[Ce(C₂O₄)(OH)(H₂O)₄]⁰(aq), distorted capped trigonal prismatic, doublet, ligand bound by 2 carboxyl O; ligand, in any protonation state: oxalate by B3LYP-D4/C-PCM with no outer waters (remark: a structure keeps a stray imaginary mode) -> shortest cerium–carboxyl oxygen bond length 2.454 Å, largest distance from Ce to a coordinated carboxyl O atom 2.466 Å, Ce–O(hydroxide) bond distance 2.229 Å, shortest Ce–O(aqua) bond length 2.612 Å, largest Ce–O_w bond distance 2.660 Å